{"formula": "freestanding (101)-oriented Hf0.5Zr0.5O2 thin film 8 cation layers thick, cut from the ferroelectric orthorhombic Pca2_1 phase", "case": "polar axis c, Hf and Zr in alternate planes, at -3% biaxial strain, bare, faces named by its polarization as cut", "xc": "HSE06 on r2SCAN+rVV10 geometries", "remark": "not checked against measurements", "ΔE_bulk of the parent crystal at the same strain vs. the strain-free m-phase (P21/c) [meV per cation]": 144.8}
{"formula": "slab model of the tetragonal ZrO2 (112) surface (P42/nmc, free-standing, 8 cation layers)", "case": "indexed on a 3.6 × 3.6 × 5.2 Å cell, at +3% biaxial strain, bare", "xc": "HSE06 on r2SCAN+rVV10 geometries", "remark": "not checked against measurements", "ΔE_bulk of the parent crystal at the same strain vs. the strain-free m-phase (P21/c) [meV per cation]": 143.7}